* KRbSn2S2O (C2/m): r²SCAN0 (remark: doubtful: it includes the strain energy of another functional's geometry) mixing energy relative to KRbSn₂O₃ and KRbSn₂S₃ in the R-3m structure -3.788 meV/atom